Simulation summary

* (010) InAlPAs surface [No. 8], 10.2 Å thick film: DFT-HSE06 theoretical direct band gap 1.961 eV
* MoSi2O6 [No. 15]: DFT-r2SCAN theoretical direct band gap 0.391 eV
* (11-20) CaGeSeO6 surface [No. 149], 9.8 Å thick film: DFT (LDA) theoretical direct band gap 2.150 eV
* LaAuS2 [C2/m], (010) surface, 9.2 Å film: HSE03 theoretical direct band gap 2.532 eV